Calculated properties

According to ωB97X-D3(BJ), gaseous Rh(EtCp)2⁻ (triplet, anion of: bis(ethylcyclopentadienyl)rhodium) (remark: a ground state's spin is unsure) has a Hirshfeld atomic charge of Rh of 0.28 e, a Hirshfeld charge on each ethylcyclopentadienyl ligand of -0.64 e, a Hirshfeld atomic spin population of rhodium of 1.45 and a Hirshfeld spin population on each ethylcyclopentadienyl ligand of 0.28. According to ωB97X-D3(BJ), the product complex of the gas-phase ligand exchange Pt(CH2CHCH2)2 + Al(CH3)3 → Pt(CH2CHCH2)(CH3) + Al(CH2CHCH2)(CH3)2 (singlet) has a relative entropy at 298 K and 1 bar (vs. separated reactants) of -188.3 J/(mol K), a r_Pt–Al (extra reactant–reactant bond) of 2.57 Å, a MBO(Pt–Al) for the additional bond between reactants 1 and 2 of 0.41 and a net Hirshfeld charge on the first reactant moiety of 0.21 e.